Compound & Space group & Functional & Highest long-lived on-site d-electron moment in the paramagnetic (PM) phase [μB] & Maximum instantaneous local moment of a d shell [μB] \\
\hline
Co2 Fe1 Mn1 Ni4 & P-4m2, no. 115 & PBEsol+DMFT & 3.377 & 3.577 \\